When a Zr atom (bonded to 1 H at 2.04 Å and 6 O at 2.05 to 2.28 Å; bonded to the added H; 1.4 Å into the orthorhombic Hf0.5Zr0.5O2 from the interface) at an O vacancy with added 2 H (charge 0; 0.3 Å into the amorphous SiO2 from the interface) in a stack of o-Hf₀.₅Zr₀.₅O₂(100)/a-SiO₂ heterostructure is calculated with r²SCAN ΔSCF on HSE06 geometries (remark: atoms' shifts narrowly missed their lab check; one small model of the interface; the alloy is an ordered stand-in; atoms move off their sites), the XPS binding-energy shift of Zr 3d from the same atom's defect-free value is -0.14 eV.